crystal, symmetry, case, theory, remark, result
Ir3PtCu4, P4/mmm, on the lattice of Ir3PtAl4, WC, -, electronic density of states near the Fermi level (within about 0.2 eV) 1.636 states/eV per atom
Ta2W2Nb, C2/m, -, HSE06 hybrid DFT, without LO-TO splitting, ω_max(Γ) 215 cm^-1
ordered CdS0.25Se0.75, R3m, +1% biaxial strain in the (0001) plane, PET-OMat-S (machine-learned potential), without LO-TO splitting, ω_max(Γ) 254 cm^-1
MgBe5S2Te4, P3m1, -1.5% uniaxial strain along [0001], r2SCAN+SOC, -, elastic strain energy 2.002 meV atom⁻¹; uniaxial stress (tension positive) -2.004 GPa
CdIn4Sb4S, R3m, -, PET-OMat-S (machine-learned potential), -, VRH shear modulus G 15.74 GPa; Young's modulus (Voigt–Reuss–Hill average) 41.64 GPa; c11 64.00 GPa; c12 28.96 GPa; c13 23.31 GPa; c33 73.71 GPa
HfTaN2, I4_1/amd, -, r2SCAN meta-GGA, -, density 14.53 g/cm^3; mean nearest-neighbour (NN) spacing 2.224 Å; unit-cell parameter a 4.460 Å; c 8.906 Å; average distance from the Ta site to its 6 nearest neighbors 2.228 Å
Ca2La4CoNi3, Cm, -, MACE-MPA-0 (machine-learned potential), -, "VRH shear modulus G 13.79 GPa; Young's modulus (Voigt–Reuss–Hill average) 36.76 GPa; highest zone-center phonon frequency of the computed cell 152.0 cm^-1; energy of mixing ΔE_mix (reference states: CaLa2Ni2 and CaLa2Co2, both in space group Cmmm) 0.854 meV atom⁻¹; VRH Poisson's ratio 0.333; longitudinal sound speed in the polycrystalline material 3.173 km/s"
Ag6N2O6SeS, R3, -, HSE06 hybrid DFT, -, computed band gap 2.27 eV
B3P2Sb, Imm2, -, r2SCAN meta-GGA, -, highest zone-center phonon frequency of the computed cell 787.0 cm^-1
Y10PN, P2/m, -, PET-MAD-S 1.6 (machine-learned potential), -, B0 44 GPa
ScLaPt2Al2, P-3m1, at 8 GPa, DFT (PBEsol), -, lowest zone-center optical phonon frequency (negative if imaginary) 83.18 cm^-1
silicon(IV) oxide, Ima2, -, r2SCAN meta-GGA, -, lowest zone-center optical phonon frequency (negative if imaginary) 79.24 cm^-1